First-principles data

1. Pca2_1 ZrO2 (001) slab in vacuum (6 cation layers), polar axis c, with 1 NH3 taken up on each face per 27 Å² cell, faces named by its polarization as cut: r²SCAN on r²SCAN+rVV10 geometries (remark: not checked against measurements; the film left that phase as it relaxed, and what it became depends on the search) surface excess energy per unit area relative to the parent crystal and gaseous NH3 at 0 K, averaged over both sides 0.886 J/m^2, energy with respect to the bulk monoclinic (P21/c) phase and isolated NH3 at 0 K 295.9 meV per cation